{"formula": "Li2Pt", "sg": "P6/mmm", "case": "(10-11) slab, Li termination above Pt", "xc": "r²SCAN", "isotropic part of the surface stress tensor (positive for tension) [N/m]": 1.2}
{"formula": "Y2AlSi2", "sg": "Immm", "case": "(011) slab, YSi termination above Al", "xc": "r²SCAN", "isotropic part of the surface stress tensor (positive for tension) [N/m]": 2.5}